First-principles data

α-cristobalite SiO2 (101) with silanol number αOH = 4.9 nm⁻² (single silanols), O atom (bonded to W; one of 2 alike) of intact adsorbed WO2Cl2, adsorption density 0.61 nm⁻²
functional: HSE06 ΔSCF on r2SCAN+rVV10 geometries
remark: its lab check passed, but had no case like this
EB(O 1s) (adsorbate-free surface E_vac = 0, calibrated to one experimental line): 537.35 eV
XPS chemical shift of O 1s from the substrate component: -0.60 eV